## Si-I, Cᵢ–Sb_Si pair, charge +2, spin 1/2, about Cs symmetry, nucleus: Si with 1 C at 1.85 Å and 3 Si at 2.34 to 2.43 Å, 1.85 Å from the atom with the most spin
DD-PBE0 on HSE06 geometries results
Voronoi spin population of the atom: 0.022 electrons